1. CdIn3Sb3Te (space group R3m): r2SCAN+rVV10 bulk modulus 44 GPa